Computed values

| compound | space group | theory | result | measured |
|---|---|---|---|---|
| ordered Cd$_{0.5}$Zn$_{0.5}$O | Cm | r²SCAN shifted to the HSE06 gap | refractive index (589 nm, 44° from c) 2.31; b-axis refractive index at 589 nm 2.33; index of refraction at 43° to the a-axis for a wavelength of 589 nm 2.39 | - |
| C$_{10}$H$_{17}$N$_{3}$PbS$_{2}$ | P$\bar{1}$ | r²SCAN+rVV10 shifted to the HSE06 gap | index of refraction at 45° to the a-axis for a wavelength of 589 nm 1.99; index of refraction at 46° to the a-axis for a wavelength of 589 nm 2.01; refractive index (589 nm, 28° from c) 2.30 | - |
| NpLa$_{2}$Na$_{3}$Se$_{6}$ | C2/m | r²SCAN+rVV10 shifted to the HSE06 gap | refractive index at 589 nm normal to the ab plane 2.35; n$_{a}$(589 nm) 2.72; b-axis refractive index at 589 nm 2.72 | - |
| Sr2CoRuO6 | C2/m | r²SCAN+U shifted to the HSE06 gap | b-axis refractive index at 589 nm 2.67; refractive index at 589 nm approximately along c* 2.69; index of refraction at 3° to the a-axis for a wavelength of 589 nm 3.52 | - |
| Bi2AlTe2BrCl4 | C2/c | r²SCAN+rVV10 shifted to the HSE06 gap | index of refraction at 589 nm approximately perpendicular to the bc-plane 2.69; refractive index (589 nm, 5° from c) 3.11; b-axis refractive index at 589 nm 3.41 | - |
| AuRb$_{4}$Br$_{3}$ | Cmmm | r²SCAN+rVV10 shifted to the HSE06 gap | n$_{a}$(589 nm) 1.80; b-axis refractive index at 589 nm 1.79; refractive index at 589 nm for light polarized along c 1.81 | - |
| La$_{3}$Si$_{6}$N$_{11}$ | P4bm | r²SCAN shifted to the HSE06 gap | n$_{⊥c}$ (λ = 589 nm) 2.27; refractive index at 589 nm for light polarized along c 2.21 | - |
| Tl2SiS3 | P-1 | r²SCAN+rVV10 shifted to the HSE06 gap | index of refraction at 19° to the a-axis for a wavelength of 589 nm 2.67; index of refraction at 589 nm along a principal axis tilted 28° from b 2.70; refractive index (589 nm, 26° from c) 2.88 | - |
| MnZnSiO$_{5}$ | P$\bar{1}$ | r²SCAN+U shifted to the HSE06 gap | index of refraction at 33° to the a-axis for a wavelength of 589 nm 2.17; index of refraction at 589 nm along a principal axis tilted 44° from b 2.21; refractive index at 589 nm approximately along c* 2.31 | - |
| C$_{8}$H$_{20}$N$_{2}$O$_{10}$ | P2$_{1}$/c | r²SCAN+rVV10 shifted to the HSE06 gap | index of refraction at 38° to the a-axis for a wavelength of 589 nm 1.54; b-axis refractive index at 589 nm 1.56; refractive index (589 nm, 21° from c) 1.59 | - |
| Hf2Se3S3 | Pm | r²SCAN+rVV10 shifted to the HSE06 gap | refractive index at 589 nm normal to the ab plane 2.89; n$_{a}$(589 nm) 3.54; b-axis refractive index at 589 nm 3.86 | - |
| sorensenite (Na$_{4}$Be$_{2}$SnSi$_{6}$O$_{18}$·2H$_{2}$O) | - | r²SCAN shifted to the HSE06 gap | RI (589 nm, ⊥ bc plane) 1.56; refractive index at 589 nm for light polarized along c 1.57; b-axis refractive index at 589 nm 1.57 | refractive index = 1.584 (sorensenite, at 589 nm, greatest principal value), refractive index = 1.585 (sorensenite, single crystal, at 589 nm, middle principal value, Nakalaq sample) |
| Ba3OTe2 | Pnma | r²SCAN+rVV10 shifted to the HSE06 gap | n$_{a}$(589 nm) 2.37; b-axis refractive index at 589 nm 2.39; refractive index at 589 nm for light polarized along c 2.39 | - |
| In$_{2}$PbBaBr$_{6}$ | R3 | r²SCAN shifted to the HSE06 gap+SOC | n$_{⊥c}$ (λ = 589 nm) 2.32; refractive index at 589 nm for light polarized along c 2.38 | - |
| SrFeBP$_{2}$O$_{10}$H$_{2}$ | C2/c | r²SCAN+U shifted to the HSE06 gap | index of refraction at 39° to the a-axis for a wavelength of 589 nm 1.70; refractive index (589 nm, 12° from c) 1.74; b-axis refractive index at 589 nm 1.75 | - |
| CaLi$_{2}$GeBr$_{6}$ | C2/c | r²SCAN+rVV10 shifted to the HSE06 gap | index of refraction at 9° to the a-axis for a wavelength of 589 nm 1.97; b-axis refractive index at 589 nm 1.98; refractive index at 589 nm approximately along c* 2.02 | - |
| NaBi$_{3}$O$_{10}$P$_{2}$ | P1 | r²SCAN shifted to the HSE06 gap | refractive index (589 nm, 53° from c) 1.98; index of refraction at 589 nm along a principal axis tilted 34° from b 1.99; index of refraction at 589 nm approximately perpendicular to the bc-plane 2.04 | - |
| CrCsGe$_{2}$Cl$_{8}$ | P$\bar{3}$ | r²SCAN+U+rVV10 shifted to the HSE06 gap | n$_{⊥c}$ (λ = 589 nm) 2.06; refractive index at 589 nm for light polarized along c 1.99 | - |
| OsNa$_{2}$O$_{4}$ | P$\bar{6}$2m | r²SCAN shifted to the HSE06 gap | n$_{⊥c}$ (λ = 589 nm) 2.28; refractive index at 589 nm for light polarized along c 2.48 | - |
| TaOIBrCl | C2/m | r²SCAN+rVV10 shifted to the HSE06 gap | refractive index (589 nm, 10° from c) 2.30; b-axis refractive index at 589 nm 2.48; index of refraction at 589 nm approximately perpendicular to the bc-plane 2.89 | - |
| double perovskite TiMgLa$_{2}$O$_{6}$ | - | r²SCAN shifted to the HSE06 gap | refractive index at 589 nm approximately along c* 2.15; b-axis refractive index at 589 nm 2.15; index of refraction at 9° to the a-axis for a wavelength of 589 nm 2.17 | - |
| GdTl$_{2}$P$_{2}$S$_{7}$ | C2/m | r²SCAN+rVV10 shifted to the HSE06 gap | index of refraction at 20° to the a-axis for a wavelength of 589 nm 2.46; b-axis refractive index at 589 nm 2.58; refractive index (589 nm, 39° from c) 2.59 | - |
| Au$_{2}$CuF$_{6}$ | C2/c | r²SCAN shifted to the HSE06 gap | refractive index at 589 nm approximately along c* 1.78; b-axis refractive index at 589 nm 2.25; index of refraction at 5° to the a-axis for a wavelength of 589 nm 2.63 | - |
| MnTlBrCl$_{2}$ | P4/mmm | r²SCAN+U+rVV10 shifted to the HSE06 gap | n$_{⊥c}$ (λ = 589 nm) 2.09; refractive index at 589 nm for light polarized along c 2.06 | - |
| C$_{16}$H$_{12}$CdN$_{6}$S$_{4}$ | P2$_{1}$/c | r²SCAN+rVV10 shifted to the HSE06 gap | refractive index (589 nm, 40° from c) 1.96; b-axis refractive index at 589 nm 1.97; index of refraction at 48° to the a-axis for a wavelength of 589 nm 2.38 | - |
| OsCaTl$_{2}$O$_{6}$ | C2/m | r²SCAN shifted to the HSE06 gap | index of refraction at 21° to the a-axis for a wavelength of 589 nm 4.64; b-axis refractive index at 589 nm 4.68; refractive index (589 nm, 15° from c) 4.77 | - |
| C$_{11}$H$_{5}$N$_{3}$O$_{4}$ | P$\bar{1}$ | r²SCAN+rVV10 shifted to the HSE06 gap | index of refraction at 589 nm along a principal axis tilted 33° from b 1.56; index of refraction at 28° to the a-axis for a wavelength of 589 nm 2.27; refractive index (589 nm, 42° from c) 2.73 | - |
| SnSrF$_{6}$ | R$\bar{3}$ | r²SCAN shifted to the HSE06 gap | n$_{⊥c}$ (λ = 589 nm) 1.50; refractive index at 589 nm for light polarized along c 1.53 | - |
| C$_{4}$H$_{4}$ClN$_{3}$ | Cmce | r²SCAN+rVV10 shifted to the HSE06 gap | n$_{a}$(589 nm) 1.89; b-axis refractive index at 589 nm 1.94; refractive index at 589 nm for light polarized along c 1.81 | - |
| C$_{4}$H$_{10}$BClN$_{2}$O | P$\bar{1}$ | r²SCAN+rVV10 shifted to the HSE06 gap | index of refraction at 589 nm along a principal axis tilted 22° from b 1.55; refractive index (589 nm, 22° from c) 1.57; index of refraction at 20° to the a-axis for a wavelength of 589 nm 1.71 | - |
| LaCm3(PO4)4 | Cm | r²SCAN shifted to the HSE06 gap | refractive index (589 nm, 41° from c) 1.73; b-axis refractive index at 589 nm 1.74; index of refraction at 49° to the a-axis for a wavelength of 589 nm 1.80 | - |
| Sn$_{5}$SrSe$_{6}$ | C2/m | r²SCAN+rVV10 shifted to the HSE06 gap | b-axis refractive index at 589 nm 4.73; refractive index (589 nm, 11° from c) 4.50; index of refraction at 31° to the a-axis for a wavelength of 589 nm 5.02 | - |